{"compound": "Ga3Al2P4Sb", "space_group": "Imm2, #44", "system": "(010) surface, slab thickness = 5.9 Å", "method": "r²SCAN+rVV10", "remark": "doubtful", "work function [eV]": 4.95}
{"compound": "zirconium tantalum tungsten carbide ZrTa2WC4", "space_group": "R3m, #160", "system": "(11-20) surface, slab thickness = 4.7 Å", "method": "optB88-vdW", "work function [eV]": 4.38}
{"compound": "Fe3Ga2", "system": "(10-11) film, about 8 Å thick, with Cu for the outermost Fe", "method": "r²SCAN", "remark": "doubtful", "work function [eV]": 4.58}
{"compound": "beryllium osmium silicide BeOsSi", "space_group": "I4mm, #107", "system": "(100) surface, slab thickness = 8.9 Å", "method": "TPSS", "work function [eV]": 4.49}
{"compound": "VWRu intermetallic", "system": "(100)-oriented film, ~8 Å thick, outermost Ru replaced by Os", "method": "LDA", "work function [eV]": 3.83}
{"compound": "LaRhNP", "space_group": "P4/nmm, #129", "system": "(100) surface, slab thickness = 5.8 Å", "method": "HSE", "remark": "doubtful", "work function [eV]": 2.94}
{"compound": "FePt2Ni2 intermetallic", "space_group": "R3m, #160", "system": "(11-20) surface, slab thickness = 8.0 Å", "method": "optB88-vdW", "work function [eV]": 4.68}
{"compound": "potassium tungsten sulfide K3WS4", "space_group": "I-43m, #217", "system": "(001) surface, slab thickness = 11.4 Å", "method": "WC", "work function [eV]": 3.05}
{"compound": "TaPd5Al4 intermetallic", "space_group": "P4/mmm, #123", "system": "(101) surface, slab thickness = 8.7 Å", "method": "GGA-PBEsol", "work function [eV]": 4.34}
{"compound": "Ta5W", "space_group": "P4/mmm", "system": "(110) surface, 9.2 Å film", "method": "HSE", "work function [eV]": 4.94}
{"compound": "Ti3Rh2Pd intermetallic", "space_group": "P4/mmm, #123", "system": "(110) surface, slab thickness = 4.1 Å", "method": "r²SCAN", "work function [eV]": 4.12}
{"compound": "Ti6CN3", "space_group": "P21/m, #11", "system": "(001) surface, slab thickness = 8.3 Å", "method": "HSE", "work function [eV]": 3.47}
{"compound": "L10 VRh", "system": "(110) surface, slab thickness = 9.5 Å", "method": "GGA-PBEsol", "work function [eV]": 4.63}
{"compound": "lanthanum nickel aluminum germanide La2NiAl4Ge2", "space_group": "I4/mmm, #139", "system": "(100) surface, slab thickness = 6.3 Å", "method": "GGA-PBEsol", "work function [eV]": 3.69}
{"compound": "calcium zinc germanide Ca2Zn3Ge", "space_group": "Pmc21, #26", "system": "(110) surface, slab thickness = 3.8 Å", "method": "HISS", "work function [eV]": 4.35}
{"compound": "tungsten ruthenium cobalt silicide WRu3CoSi5", "space_group": "P4mm, #99", "system": "(110) surface, slab thickness = 8.2 Å", "method": "r²SCAN+rVV10", "remark": "doubtful: the k-mesh, or the interpolation on it, may be too coarse", "work function [eV]": 4.89}
{"compound": "strontium zinc germanide SrZn2Ge2", "space_group": "P4/nmm, #129", "system": "(100) surface, slab thickness = 6.5 Å", "method": "r²SCAN+SOC", "work function [eV]": 4.04}
{"compound": "Fe7Co2 intermetallic", "space_group": "P-3m1, #164", "system": "(10-10) surface, slab thickness = 3.4 Å", "method": "HSE03", "work function [eV]": 3.95}
{"compound": "Ti3Ir2Pt intermetallic", "space_group": "P4/mmm, #123", "system": "(110) surface, slab thickness = 8.1 Å", "method": "r²SCAN", "work function [eV]": 4.27}
{"compound": "Pd3NiSe8", "space_group": "C2/m", "system": "sheet, 2 layers", "method": "rVV10", "work function [eV]": 5.23}
{"compound": "NpCu2Ge2", "space_group": "I4/mmm", "system": "(100) surface, 6.0 Å film", "method": "LDA", "work function [eV]": 4.30}
{"compound": "Sr4Mg3Zn2 intermetallic", "system": "(110)-oriented film, thickness ≈ 8 Å, indices referred to the ordered cell", "method": "mBEEF", "work function [eV]": 2.72}
{"compound": "calcium platinum silicide Ca3Pt4Si2", "space_group": "C2/m, #12", "system": "(010) surface, slab thickness = 8.5 Å", "method": "HSE", "work function [eV]": 3.62}
{"compound": "tin nickel fluoride Sn2NiF6", "system": "chromium atom occupying a nickel lattice site in a sheet, substituted fraction x = 1/4", "method": "GGA-PBEsol", "work function [eV]": 4.72}